First-principles data

- ordered LiTa₀.₅Nb₀.₅O₃ (#146), R3 ordering, 60% unlike pairs: MACE-MPA-0 (machine-learned potential) energy relative to the R3 ordering with 70% unlike pairs 90.70 meV atom⁻¹
- MgSnS₂ (#123): DFT-LDA calculated bandgap 0.00 eV
- zinc-blende ZnS (F-43m): DFT (PBE) relative energy vs. the R3m polymorph -1.15 meV atom⁻¹
- Rb2TlScBr6 (Fm-3m), at 8 GPa: DFT-LDA cell volume per atom 28.9 Å^3/atom